We ran DFT-PBE on a (111) slab of LiZn (~11 Å thick, outermost Li replaced by Cu) and found that its ⟨d_NN⟩ is 2.495 Å, its thickness t measured between outermost atomic centres is 8.666 Å and its separation between a replacement atom and the closest atom in the rest of the thin film is 2.328 Å. We ran DFT-PBEsol on a free-standing 2D crystal of ordered Zr₀.₂₅Ti₀.₇₅Se₂ and found that its ⟨d_NN⟩ is 2.554 Å, its thickness t measured between outermost atomic centres is 3.135 Å, its unit-cell edge length a is 7.088 Å, its Ti–neighbour distance averaged over the 6 closest atoms is 2.546 Å and its Zr–neighbour distance averaged over the 6 closest atoms is 2.640 Å. When the (010) surface of TaVO5 (P21/m) (9.3 Å film) is calculated with DFT-r2SCAN, the ⟨d_NN⟩ is 1.787 Å, the vertical distance between the film's topmost and bottommost nuclei is 8.532 Å and the separation of the closest pair of atoms is 1.597 Å. We ran DFT-PBE on the (010) surface plane of ordered Hf₀.₅Zr₀.₅O₂ (Cmmm, No. 65) (film thickness 6.9 Å) and found that its ⟨d_NN⟩ is 2.005 Å, its vertical distance between the film's topmost and bottommost nuclei is 6.367 Å and its separation of the closest pair of atoms is 1.933 Å. When a sheet of MoSSe (Pnma) (1 layer) is calculated with r²SCAN+D3(BJ), the ⟨d_NN⟩ is 2.440 Å, the thickness t measured between outermost atomic centres is 3.415 Å, the unit-cell edge length a is 3.236 Å and the lattice parameter b is 5.595 Å. We ran DFT-PBE on the (111) surface plane of cubic cadmium fluoride (film thickness 9.5 Å) and found that its ⟨d_NN⟩ is 2.374 Å, its vertical distance between the film's topmost and bottommost nuclei is 7.933 Å and its separation of the closest pair of atoms is 2.373 Å. When a free-standing 2D crystal of TiAsCl (P3m1, No. 156) (thickness of 3 layers) is calculated with PBE+D3(BJ), the ⟨d_NN⟩ is 2.504 Å, the thickness t measured between outermost atomic centres is 14.97 Å and the average interlayer distance d is 5.950 Å. We ran PBE+D3(BJ) on a free-standing 2D crystal of ordered In₀.₅Ga₀.₅Se (P3m1, No. 156) (thickness of 2 layers) and found that its ⟨d_NN⟩ is 2.571 Å, its thickness t measured between outermost atomic centres is 13.30 Å and its average interlayer distance d is 8.070 Å. When a free-standing 2D crystal of Bi₃SbSeTe₅ (Pm, No. 6) (1 layer thick) is calculated with PBE+D3(BJ), the ⟨d_NN⟩ is 3.005 Å, the thickness t measured between outermost atomic centres is 7.639 Å, the unit-cell edge length a is 4.277 Å and the lattice parameter b is 7.425 Å. When the (100) surface of RuPdNiSi6 (I4mm) (5.9 Å film) is calculated with DFT-PBE, the ⟨d_NN⟩ is 2.358 Å, the vertical distance between the film's topmost and bottommost nuclei is 4.085 Å and the separation of the closest pair of atoms is 2.271 Å. When the (100) surface plane of SrCu₂Sb₂ (P4/nmm, No. 129) (film thickness 6.8 Å) is calculated with DFT-r2SCAN, the ⟨d_NN⟩ is 2.748 Å, the vertical distance between the film's topmost and bottommost nuclei is 4.947 Å and the separation of the closest pair of atoms is 2.548 Å. We ran DFT-PBEsol on the (0001) surface plane of ilmenite-type lithium niobate (R3̄, No. 148) (film thickness 18.9 Å) and found that its ⟨d_NN⟩ is 1.924 Å, its vertical distance between the film's topmost and bottommost nuclei is 17.14 Å and its separation of the closest pair of atoms is 1.880 Å. When the (112̄0) surface plane of AgAuIn₂O₄ (P6̄m2, No. 187) (film thickness 4.9 Å) is calculated with DFT-PBEsol, the ⟨d_NN⟩ is 2.033 Å, the vertical distance between the film's topmost and bottommost nuclei is 3.290 Å and the separation of the closest pair of atoms is 1.986 Å. When the (112̄0) surface plane of Ag₂PdSn (P3m1, No. 156) (film thickness 9.2 Å) is calculated with DFT-PBEsol, the ⟨d_NN⟩ is 2.684 Å, the vertical distance between the film's topmost and bottommost nuclei is 8.576 Å and the separation of the closest pair of atoms is 2.589 Å. We ran DFT-PBE on the (001) surface plane of ordered Hf₀.₅Ti₀.₅O₂ (P2/c, No. 13) (film thickness 10.2 Å) and found that its ⟨d_NN⟩ is 1.954 Å, its vertical distance between the film's topmost and bottommost nuclei is 8.646 Å and its separation of the closest pair of atoms is 1.866 Å. We ran DFT-PBEsol on the (100) surface plane of GaAl₂P₃ (Imm2, No. 44) (film thickness 5.8 Å) and found that its ⟨d_NN⟩ is 2.339 Å, its vertical distance between the film's topmost and bottommost nuclei is 4.270 Å and its separation of the closest pair of atoms is 2.316 Å. When the (100) surface plane of TiCd (P4/nmm, No. 129) (film thickness 8.6 Å) is calculated with DFT-PBEsol, the ⟨d_NN⟩ is 2.759 Å, the vertical distance between the film's topmost and bottommost nuclei is 6.828 Å and the separation of the closest pair of atoms is 2.651 Å. We ran DFT-PBEsol on a free-standing 2D crystal of Sn₅GeSi₆P₁₂ and found that its ⟨d_NN⟩ is 2.341 Å, its thickness t measured between outermost atomic centres is 5.210 Å, its unit-cell edge length a is 7.313 Å, its lattice parameter b is 10.98 Å, its Ge–neighbour distance averaged over the 4 closest atoms is 2.371 Å and its Sn–neighbour distance averaged over the 4 closest atoms is 2.537 Å. We ran DFT-PBE on the (112̄0) surface plane of FeTaN₂ (P6̄m2, No. 187) (film thickness 4.4 Å) and found that its ⟨d_NN⟩ is 2.007 Å, its vertical distance between the film's topmost and bottommost nuclei is 2.797 Å and its separation of the closest pair of atoms is 1.929 Å. When the (112̄0) surface plane of wurtzite zinc selenide (P6₃mc, No. 186) (film thickness 4.0 Å) is calculated with DFT-PBE, the ⟨d_NN⟩ is 2.399 Å, the vertical distance between the film's topmost and bottommost nuclei is 2.357 Å and the separation of the closest pair of atoms is 2.399 Å. We ran DFT-PBEsol on the (010) surface plane of TiNiGe₂ (Pmn2₁, No. 31) (film thickness 11.5 Å) and found that its ⟨d_NN⟩ is 2.454 Å, its vertical distance between the film's topmost and bottommost nuclei is 10.27 Å and its separation of the closest pair of atoms is 2.386 Å. We ran DFT-PBEsol on the (11-20) surface of Al2CTe (R3m) (5.4 Å film) and found that its ⟨d_NN⟩ is 2.093 Å, its vertical distance between the film's topmost and bottommost nuclei is 4.521 Å and its separation of the closest pair of atoms is 1.863 Å. When a free-standing 2D crystal of CdTeMoO₆ (P4̄2₁m, No. 113) (thickness of 2 layers) is calculated with rev-vdW-DF2, the ⟨d_NN⟩ is 1.879 Å, the thickness t measured between outermost atomic centres is 16.94 Å and the average interlayer distance d is 9.086 Å. We ran DFT-PBEsol on the (111) surface plane of niobium (Im3̄m, No. 229) (film thickness 12.3 Å) and found that its ⟨d_NN⟩ is 2.701 Å, its vertical distance between the film's topmost and bottommost nuclei is 10.62 Å and its separation of the closest pair of atoms is 2.541 Å.